Calculated properties

* tetragonal TaTi2W3 in P4/mmm, #123: PET-OMat-S (machine-learned potential) shear modulus (VRH average) 33.65 GPa, E_VRH 95.41 GPa, single-crystal elastic constant C11 232.2 GPa, single-crystal elastic constant C12 168.4 GPa, single-crystal elastic constant C13 176.9 GPa, single-crystal elastic constant C33 234.1 GPa
* triclinic ordered Sr0.5Ca0.5FBr in P-1, #2: SevenNet-0 (machine-learned potential) shear modulus (VRH average) 8.72 GPa, E_VRH 23.11 GPa, ν_VRH 0.325, longitudinal sound velocity v_l (polycrystalline) 3.178 km/s, transverse wave speed c_T in a polycrystalline solid 1.617 km/s, Debye temperature Θ_D from the average sound velocity 179.8 K
* tetragonal ordered AlP0.25As0.5Sb0.25 in I-42m, #121: GFN1-xTB (tight binding) shear modulus (VRH average) 28.84 GPa, E_VRH 76.10 GPa, single-crystal elastic constant C11 94.33 GPa, single-crystal elastic constant C12 57.66 GPa, single-crystal elastic constant C13 58.77 GPa, single-crystal elastic constant C33 93.25 GPa
* cubic Mo6RhAg in Pm-3, #200: PET-OMat-S (machine-learned potential) shear modulus (VRH average) 63.65 GPa, E_VRH 174.3 GPa, single-crystal elastic constant C11 366.1 GPa, single-crystal elastic constant C12 151.4 GPa, single-crystal elastic constant C44 44.22 GPa, ν_VRH 0.370